Relaxed structures from a DFT study of one He atom in amorphous GeSe2

They can include metastable forms, forms that only their symmetry keeps from distorting, and reference structures, such as a clean host or a free molecule. Many lattices were held, and may come from another functional. Learned potentials proposed many of the starting structures, and made any amorphous part.

A cell of the film with one added He (34 Ge, 1 He and 68 Se atoms), relaxed in r2SCAN+rVV10:
103
Lattice="14.2692 0.4928 0.2556 0.4714 14.204 0.0246 0.2429 0.0458 15.202" pbc="T T T"
Ge 5.172 4.415 0.309
Se 6.708 6.192 0.33
Se 2.984 5.276 0.427
Se 10.639 5.433 0.426
Ge 3.232 9.081 0.832
Se 5.488 10.165 0.781
Se 1.73 11.295 0.877
Se 9.361 11.59 0.939
Ge 3.503 13.138 0.93
Se 1.536 0.793 1.449
Se 12.189 9.259 1.681
Ge 10.597 13.492 1.703
Ge 7.969 2.586 1.894
Se 8.833 8.011 2.249
Se 5.568 3.025 2.315
Ge 10.106 9.988 2.503
Se 0.53 6.487 2.64
Se 8.252 0.426 2.76
Ge 4.968 10.704 2.97
Se 12.592 13.332 3.031
Se 8.812 4.378 3.214
Se 4.345 12.99 3.18
Se 3.249 9.138 3.366
Se 5.324 6.859 3.539
Ge 13.091 8.409 3.699
Ge 6.526 4.768 3.921
Ge 7.256 8.227 3.993
Se 3.102 4.57 4.299
Se 6.798 10.487 4.492
Ge 0.954 5.394 4.718
Se 10.027 10.9 4.684
Ge 12.235 11.683 4.741
Se 14.102 10.25 4.78
Se 11.071 1.438 5.053
Se 11.413 7.446 5.084
Se 0.947 13.697 5.314
Se 13.536 4.309 5.503
Se 6.247 3.493 5.916
Se 8.189 7.234 5.976
Se 10.213 3.166 6.431
Se 4.272 12 6.359
Ge 3.944 3.931 6.455
Ge 12.824 6.296 6.626
Se 0.686 6.867 6.559
Se 4.508 8.212 6.563
Ge 13.104 14.583 6.59
Se 2.411 2.168 6.741
Se 12.16 12.43 6.995
Ge 2.082 12.516 7.058
Se 5.487 0.609 7.49
Ge 6.706 8.31 7.468
Se 1.422 10.305 7.617
Ge 3.808 10.118 7.761
Se 7.299 10.582 7.944
Se 9.494 14.067 8.266
Ge 10.296 1.876 8.42
Se 4.03 5.352 8.361
Ge 3.405 1.02 8.547
Se 11.549 6.059 8.604
Se 12.612 1.391 8.693
Ge 12.686 9.956 8.792
Se 0.51 3.844 9.053
Ge 7.07 0.728 9.244
Se 2.221 13.636 9.158
Se 6.875 7.454 9.672
Se 10.396 9.863 9.729
Se 7.323 3.047 9.784
Ge 2.685 4.211 9.972
Ge 6.54 9.805 10.073
Se 4.211 10.314 10.09
Se 9.614 3.093 10.327
Ge 13.265 5.879 10.281
Se 13.365 11.819 10.333
Se 14.099 8.131 10.535
Se 3.706 2.154 10.606
Se 6.398 13.326 10.599
Ge 11.308 11.302 11.296
Se 2.877 5.622 11.87
Se 12.309 4.64 12.051
Se 10.094 13.211 12.062
Se 7.586 10.163 12.179
He 7.689 1.422 12.289
Se 8.822 5.763 12.306
Ge 7.83 12.546 12.337
Se 1.66 9.513 12.485
Se 10.115 7.734 12.761
Ge 13.802 9.014 12.786
Se 0.964 13.492 12.964
Se 4.328 11.395 13.098
Se 0.885 2.963 13.396
Se 11.839 10.172 13.399
Ge 2.99 3.993 13.635
Ge 11.841 6.348 13.649
Se 5.149 2.917 13.743
Ge 2.064 11.512 13.702
Ge 4.754 13.738 13.746
Se 13.928 7.24 14.332
Se 7.146 13.387 14.407
Ge 8.79 5.065 14.567
Ge 0.541 0.947 14.673
Se 8.502 2.704 14.754
Se 11.713 14.368 14.851
Se 12.505 2.054 15.4

A cell of the film with one added He (34 Ge, 1 He and 68 Se atoms), relaxed in r2SCAN+rVV10:
103
Lattice="14.7423 -0.069 0.022 -0.0664 14.4732 -0.4924 0.0221 -0.4959 14.7514" pbc="T T T"
Se 14.601 9.928 -0.253
Se 4.922 13.542 -0.088
He 11.122 9.447 0.039
Se 5.596 2.888 0.208
Se 2.613 5.567 0.364
Se 10.63 1.805 0.732
Se 6.281 6.339 0.666
Se 3.668 9.694 0.729
Ge 6.889 12.612 0.816
Se 2.32 1.696 1.095
Se 10.15 5.869 1.181
Ge 1.486 10.383 1.421
Ge 4.617 1.146 1.519
Ge 4.282 6.148 1.947
Ge 10.334 3.708 2.142
Ge 7.991 5.714 2.208
Se 1.927 12.613 2.178
Se 6.314 10.799 2.256
Se 8.343 13.815 2.258
Ge 3.452 8.344 2.682
Se 13.031 11.516 2.653
Se 8.142 3.523 3.092
Se 1.121 8.693 3.066
Se 9.897 10.326 3.282
Ge 14.65 13.072 3.348
Se 13.937 0.789 3.419
Se 12.267 3.743 3.525
Ge 8.054 11.782 3.491
Se 5.205 1.254 3.758
Se 4.713 4.777 3.81
Se 7.92 7.466 3.759
Se 11.84 7.65 4.369
Ge 11.428 11.732 4.38
Ge 2.977 0.525 4.539
Se 4.703 8.865 4.649
Se 10.716 14.002 4.698
Ge 11.874 5.421 5.156
Ge 4.845 6.587 5.369
Ge 14.68 1.11 5.687
Se 1.863 2.497 5.726
Se 0.214 13.317 5.669
Se 7.428 11.939 5.756
Ge 8.465 6.693 5.915
Se 3.846 13.746 5.944
Ge 8.878 13.737 6.228
Se 13.949 5.441 6.305
Se 7.627 1.254 6.379
Se 9.933 4.87 6.406
Ge 11.285 8.709 6.447
Se 12.15 10.919 6.499
Se 2.914 6.095 6.607
Se 8.98 8.776 6.887
Se 6.47 6.017 7.001
Se 12.963 1.742 7.215
Ge 5.553 0.536 7.507
Ge 13.747 3.826 7.997
Se 12.41 8.056 8.446
Se 9.872 13.438 8.388
Se 4.504 2.532 8.476
Ge 3.291 7.402 8.537
Se 1.13 8.321 8.57
Se 5.043 9.032 8.604
Se 6.105 13.476 8.673
Se 1.26 3.741 8.759
Se 2.596 11.97 9.173
Se 8.356 2.431 9.316
Se 8.986 6.156 9.643
Ge 11.357 6.312 9.671
Se 12.196 4.111 9.757
Ge 8.14 0.128 9.882
Ge 4.014 10.408 10.262
Se 3.829 5.969 10.357
Se 8.858 9.905 10.576
Ge 1.683 5.06 10.73
Se 0.223 0.019 10.769
Ge 4.403 2.303 10.84
Ge 0.928 8.621 10.897
Se 14.027 10.271 11.031
Ge 2.18 13.468 10.979
Ge 9.357 7.743 11.392
Se 5.59 11.748 11.427
Ge 7.994 2.61 11.633
Se 11.673 0.949 11.789
Se 5.932 3.78 11.923
Se 0.189 6.533 11.871
Se 11.616 7.235 11.867
Se 2.946 9.175 11.99
Se 4.236 0.264 12.055
Se 2.342 3.017 12.05
Se 8.03 0.311 12.26
Ge 7.222 10.285 12.254
Ge 13.713 0.292 12.801
Se 9.412 4.014 12.884
Se 6.208 8.244 12.864
Ge -0.033 11.374 13.025
Se 2.021 12.553 13.15
Se 8.292 7.334 13.447
Ge 11.118 2.507 13.486
Se 13.089 3.834 13.709
Se 13.059 12.881 13.667
Se 8.454 11.469 13.87
Se 14.347 1.993 14.421
Ge 3.346 2.897 14.505

A cell of the film with one added He (34 Ge, 1 He and 68 Se atoms), relaxed in r2SCAN+rVV10:
103
Lattice="14.7423 -0.069 0.022 -0.0664 14.4732 -0.4924 0.0221 -0.4959 14.7514" pbc="T T T"
Se 14.591 9.935 -0.259
Se 4.914 13.555 -0.08
Se 5.605 2.896 0.193
Se 2.647 5.6 0.301
Se 10.629 1.795 0.732
Se 6.298 6.34 0.65
Se 3.666 9.718 0.714
Ge 6.89 12.631 0.815
Se 2.324 1.728 1.082
Se 10.157 5.851 1.187
Ge 1.481 10.398 1.41
Ge 4.618 1.165 1.516
Ge 4.291 6.165 1.917
Ge 10.321 3.689 2.15
Ge 7.992 5.707 2.205
Se 6.321 10.805 2.24
Se 1.927 12.625 2.174
Se 8.341 13.826 2.266
Se 13.036 11.521 2.649
Ge 3.456 8.358 2.659
Se 1.125 8.7 3.048
Se 8.124 3.515 3.087
He 0.828 5.073 3.28
Se 9.903 10.329 3.262
Se 13.941 0.794 3.43
Ge 14.653 13.075 3.35
Ge 8.059 11.783 3.482
Se 12.232 3.71 3.56
Se 5.202 1.275 3.755
Se 4.695 4.787 3.782
Se 7.918 7.458 3.757
Se 11.823 7.622 4.379
Ge 11.429 11.729 4.373
Ge 2.982 0.522 4.538
Se 4.698 8.872 4.633
Se 10.721 14 4.697
Ge 11.841 5.397 5.181
Ge 4.822 6.591 5.348
Ge 14.683 1.101 5.7
Se 1.871 2.482 5.743
Se 7.44 11.93 5.75
Se 0.215 13.306 5.671
Ge 8.444 6.683 5.917
Se 3.867 13.726 5.923
Ge 8.88 13.734 6.223
Se 13.919 5.427 6.323
Se 7.631 1.252 6.374
Se 9.898 4.856 6.429
Ge 11.27 8.698 6.447
Se 12.143 10.906 6.49
Se 2.89 6.108 6.59
Se 8.965 8.766 6.885
Se 6.439 6.011 6.986
Se 12.967 1.722 7.237
Ge 5.558 0.527 7.496
Ge 13.735 3.813 8.016
Se 9.872 13.434 8.384
Se 4.495 2.516 8.464
Ge 3.282 7.407 8.524
Se 12.392 8.058 8.453
Se 1.121 8.325 8.572
Se 5.036 9.035 8.594
Se 6.106 13.475 8.67
Se 1.254 3.742 8.764
Se 2.598 11.971 9.176
Se 8.356 2.43 9.309
Se 8.976 6.171 9.67
Ge 11.348 6.311 9.682
Se 12.174 4.104 9.765
Ge 8.141 0.127 9.876
Se 3.832 5.971 10.339
Ge 4.017 10.406 10.262
Se 8.877 9.922 10.583
Ge 1.687 5.065 10.728
Se 0.23 0.025 10.772
Ge 4.407 2.297 10.829
Ge 0.928 8.624 10.899
Se 14.031 10.278 11.024
Ge 2.185 13.469 10.982
Ge 9.372 7.762 11.41
Se 5.592 11.749 11.425
Ge 7.995 2.611 11.626
Se 11.675 0.955 11.79
Se 5.932 3.782 11.906
Se 0.194 6.534 11.874
Se 11.629 7.24 11.875
Se 2.346 3.016 12.038
Se 2.951 9.17 11.988
Se 4.24 0.267 12.058
Se 8.034 0.313 12.254
Ge 7.237 10.303 12.257
Ge 13.717 0.304 12.803
Se 9.404 4.013 12.889
Se 6.237 8.264 12.892
Ge 14.706 11.313 13.042
Se 2.023 12.551 13.152
Ge 11.112 2.507 13.491
Se 8.331 7.379 13.48
Se 13.079 3.841 13.718
Se 13.06 12.891 13.666
Se 8.459 11.508 13.866
Se 14.343 2.003 14.427
Ge 3.359 2.913 14.479

A cell of the film with one added He (34 Ge, 1 He and 68 Se atoms), relaxed in r2SCAN+rVV10:
103
Lattice="14.7423 -0.069 0.022 -0.0664 14.4732 -0.4924 0.0221 -0.4959 14.7514" pbc="T T T"
Se 14.602 9.93 -0.245
Se 4.917 13.554 -0.084
Se 5.594 2.899 0.194
Se 2.618 5.592 0.338
Se 10.63 1.798 0.733
Se 6.282 6.341 0.658
Se 3.668 9.709 0.726
Ge 6.892 12.632 0.814
Se 2.317 1.716 1.085
Se 10.138 5.854 1.171
He 13.49 6.953 1.266
Ge 1.491 10.405 1.425
Ge 4.613 1.163 1.513
Ge 4.279 6.164 1.935
Ge 10.324 3.698 2.144
Ge 7.983 5.703 2.204
Se 6.325 10.805 2.239
Se 1.926 12.643 2.163
Se 8.344 13.828 2.266
Ge 3.462 8.364 2.682
Se 13.039 11.521 2.653
Se 8.13 3.513 3.089
Se 1.141 8.739 3.097
Se 9.908 10.33 3.262
Ge 14.653 13.083 3.347
Se 13.933 0.798 3.424
Se 12.254 3.741 3.531
Ge 8.063 11.783 3.481
Se 5.203 1.273 3.751
Se 4.7 4.785 3.794
Se 7.929 7.454 3.757
Se 11.828 7.637 4.381
Ge 11.431 11.731 4.376
Ge 2.979 0.535 4.534
Se 4.727 8.87 4.643
Se 10.72 14.001 4.698
Ge 11.854 5.408 5.17
Ge 4.837 6.589 5.357
Ge 14.68 1.113 5.691
Se 1.863 2.499 5.727
Se 7.441 11.929 5.748
Se 0.219 13.319 5.667
Ge 8.454 6.676 5.916
Se 3.857 13.735 5.922
Ge 8.879 13.734 6.223
Se 13.932 5.432 6.312
Se 7.628 1.25 6.371
Se 9.917 4.854 6.422
Ge 11.271 8.703 6.451
Se 12.14 10.912 6.498
Se 2.898 6.116 6.59
Se 8.965 8.762 6.886
Se 6.453 6 6.991
Se 12.966 1.732 7.228
Ge 5.554 0.528 7.495
Ge 13.737 3.821 8.008
Se 9.87 13.437 8.385
Se 4.489 2.517 8.464
Ge 3.288 7.409 8.527
Se 12.398 8.053 8.452
Se 1.126 8.327 8.57
Se 5.043 9.035 8.6
Se 6.101 13.471 8.665
Se 1.256 3.746 8.758
Se 2.598 11.965 9.176
Se 8.348 2.428 9.305
Se 8.977 6.167 9.668
Ge 11.349 6.31 9.683
Se 12.176 4.104 9.758
Ge 8.135 0.125 9.873
Se 3.832 5.97 10.34
Ge 4.02 10.406 10.265
Se 8.877 9.917 10.585
Ge 1.686 5.063 10.727
Se 0.22 0.013 10.765
Ge 4.4 2.298 10.83
Ge 0.932 8.622 10.898
Se 14.03 10.27 11.034
Ge 2.179 13.466 10.979
Ge 9.369 7.756 11.411
Se 5.595 11.75 11.427
Ge 7.988 2.609 11.622
Se 11.656 0.922 11.793
Se 5.928 3.781 11.906
Se 0.194 6.533 11.871
Se 11.626 7.235 11.877
Se 2.341 3.018 12.042
Se 2.952 9.17 11.991
Se 4.234 0.265 12.054
Se 8.024 0.312 12.251
Ge 7.238 10.302 12.258
Ge 13.708 0.285 12.797
Se 9.405 4.006 12.88
Se 6.234 8.265 12.895
Ge -0.033 11.373 13.027
Se 2.021 12.552 13.15
Ge 11.108 2.494 13.481
Se 8.325 7.372 13.48
Se 13.08 3.821 13.68
Se 13.058 12.876 13.668
Se 8.462 11.509 13.865
Se 14.34 1.988 14.41
Ge 3.345 2.914 14.491

A cell of the film with one added He (34 Ge, 1 He and 68 Se atoms), relaxed in r2SCAN+rVV10:
103
Lattice="14.7423 -0.069 0.022 -0.0664 14.4732 -0.4924 0.0221 -0.4959 14.7514" pbc="T T T"
Se 14.587 9.959 -0.243
Se 4.907 13.575 -0.061
Se 5.61 2.914 0.216
Se 2.659 5.626 0.304
Se 6.3 6.364 0.673
Se 3.659 9.738 0.73
Se 10.626 1.818 0.753
Ge 6.888 12.65 0.821
Se 2.325 1.754 1.105
Se 10.155 5.872 1.21
Ge 1.476 10.418 1.428
Ge 4.618 1.187 1.537
Ge 4.288 6.188 1.936
Ge 10.321 3.711 2.174
Ge 7.99 5.727 2.228
Se 6.324 10.819 2.244
Se 1.925 12.642 2.199
Se 8.335 13.847 2.276
Ge 3.448 8.379 2.675
Se 13.034 11.542 2.67
Se 8.123 3.536 3.111
Se 1.116 8.718 3.062
He 0.858 4.867 3.185
Se 9.9 10.347 3.278
Ge 14.652 13.095 3.375
Se 13.942 0.816 3.455
Ge 8.056 11.802 3.49
Se 12.239 3.737 3.573
Se 5.198 1.294 3.777
Se 4.685 4.811 3.802
Se 7.917 7.479 3.778
Se 11.823 7.652 4.393
Ge 11.425 11.745 4.393
Ge 2.975 0.549 4.56
Se 4.7 8.897 4.645
Se 10.712 14.013 4.715
Ge 11.851 5.427 5.191
Ge 4.825 6.619 5.364
Ge 14.68 1.12 5.727
Se 0.212 13.325 5.697
Se 1.863 2.505 5.771
Se 7.425 11.945 5.755
Ge 8.448 6.706 5.937
Se 3.856 13.753 5.948
Ge 8.868 13.743 6.238
Se 13.927 5.446 6.335
Se 7.626 1.266 6.394
Se 9.909 4.883 6.443
Ge 11.27 8.716 6.467
Se 12.139 10.927 6.513
Se 2.891 6.136 6.601
Se 8.966 8.79 6.907
Se 6.441 6.034 7.002
Se 12.963 1.743 7.259
Ge 5.552 0.549 7.519
Ge 13.733 3.836 8.031
Se 9.855 13.435 8.399
Se 4.5 2.545 8.485
Ge 3.283 7.432 8.536
Se 12.395 8.067 8.468
Se 1.12 8.347 8.583
Se 5.034 9.064 8.603
Se 6.098 13.495 8.691
Se 1.256 3.765 8.773
Se 2.594 12.002 9.191
Se 8.361 2.448 9.326
Se 8.973 6.186 9.688
Ge 11.345 6.326 9.703
Se 12.182 4.123 9.791
Ge 8.136 0.146 9.892
Ge 4.012 10.432 10.271
Se 3.833 5.995 10.35
Se 8.869 9.94 10.591
Ge 1.688 5.087 10.739
Se 0.238 0.062 10.795
Ge 4.407 2.322 10.849
Ge 0.927 8.644 10.91
Se 14.032 10.301 11.037
Ge 2.189 13.496 11.002
Ge 9.368 7.784 11.423
Se 5.586 11.77 11.441
Ge 7.998 2.629 11.643
Se 11.676 0.975 11.813
Se 5.936 3.802 11.927
Se 0.195 6.555 11.887
Se 11.625 7.264 11.89
Se 2.95 9.192 11.996
Se 4.242 0.292 12.08
Se 2.348 3.042 12.056
Se 8.036 0.332 12.27
Ge 7.23 10.321 12.265
Ge 13.721 0.329 12.825
Se 9.405 4.034 12.906
Se 6.233 8.282 12.908
Ge -0.034 11.404 13.033
Se 2.027 12.569 13.167
Ge 11.113 2.529 13.512
Se 8.33 7.402 13.495
Se 13.076 3.865 13.738
Se 13.066 12.914 13.685
Se 8.455 11.53 13.87
Se 14.347 2.032 14.447
Ge 3.365 2.935 14.498

A cell of the film with one added He (34 Ge, 1 He and 68 Se atoms), relaxed in r2SCAN+rVV10:
103
Lattice="14.7423 -0.069 0.022 -0.0664 14.4732 -0.4924 0.0221 -0.4959 14.7514" pbc="T T T"
Se 14.58 9.901 -0.257
Se 4.895 13.51 -0.091
Se 5.584 2.852 0.186
Se 2.617 5.545 0.321
Se 6.289 6.292 0.642
Se 10.626 1.752 0.729
Se 3.649 9.681 0.704
Ge 6.873 12.588 0.8
Se 2.3 1.676 1.068
Se 10.149 5.805 1.171
Ge 1.47 10.363 1.414
Ge 4.594 1.121 1.504
Ge 4.28 6.12 1.912
Ge 10.326 3.649 2.145
Ge 7.987 5.658 2.193
Se 6.308 10.757 2.221
Se 1.918 12.589 2.187
Se 8.318 13.784 2.256
Ge 3.45 8.318 2.647
Se 13.028 11.486 2.65
Se 1.12 8.657 3.048
Se 8.129 3.47 3.086
Se 9.891 10.291 3.251
Ge 14.637 13.049 3.35
Se 13.916 0.762 3.408
Se 12.254 3.697 3.534
Ge 8.041 11.738 3.468
Se 5.177 1.23 3.744
Se 7.926 7.41 3.744
Se 4.693 4.749 3.779
Se 11.819 7.607 4.362
Ge 11.412 11.695 4.364
Ge 2.954 0.495 4.53
Se 4.723 8.834 4.602
Se 10.695 13.963 4.687
Ge 11.851 5.38 5.155
Ge 4.829 6.56 5.334
Ge 14.648 1.09 5.679
Se 1.841 2.465 5.715
Se 7.415 11.885 5.734
Se 0.175 13.301 5.672
Ge 8.447 6.641 5.906
Se 3.834 13.697 5.916
He 2.203 10.598 6.016
Ge 8.854 13.689 6.212
Se 13.925 5.417 6.302
Se 7.604 1.207 6.363
Se 9.916 4.824 6.412
Ge 11.261 8.668 6.437
Se 12.126 10.879 6.485
Se 2.885 6.096 6.566
Se 8.956 8.729 6.872
Se 6.44 5.975 6.977
Se 12.937 1.723 7.211
Ge 5.531 0.488 7.489
Ge 13.726 3.804 7.995
Se 12.382 8.025 8.443
Se 9.84 13.385 8.374
Se 4.472 2.481 8.453
Ge 3.271 7.383 8.508
Se 1.103 8.287 8.561
Se 5.015 9.02 8.57
Se 1.244 3.72 8.741
Se 6.077 13.433 8.658
Se 2.576 11.946 9.167
Se 8.334 2.388 9.299
Se 8.965 6.131 9.658
Ge 11.336 6.28 9.674
Se 12.181 4.082 9.76
Ge 8.113 0.085 9.864
Ge 3.997 10.379 10.246
Se 3.823 5.941 10.319
Se 8.847 9.884 10.56
Ge 1.676 5.036 10.712
Se 0.214 -0.006 10.771
Ge 4.379 2.265 10.818
Ge 0.915 8.589 10.889
Se 14.019 10.244 11.021
Ge 2.168 13.438 10.977
Ge 9.354 7.73 11.394
Se 5.573 11.715 11.415
Ge 7.971 2.569 11.616
Se 11.657 0.911 11.788
Se 5.91 3.743 11.898
Se 0.185 6.5 11.867
Se 11.612 7.216 11.864
Se 4.22 0.236 12.05
Se 2.323 2.989 12.027
Se 2.941 9.134 11.971
Se 8.008 0.271 12.242
Ge 7.215 10.264 12.241
Ge 13.702 0.267 12.801
Se 9.379 3.968 12.886
Se 6.221 8.224 12.883
Ge 14.697 11.275 13.04
Se 2.018 12.505 13.141
Ge 11.093 2.466 13.485
Se 8.318 7.345 13.466
Se 13.056 3.808 13.701
Se 13.059 12.858 13.674
Se 8.441 11.469 13.848
Se 14.332 1.978 14.414
Ge 3.336 2.868 14.472
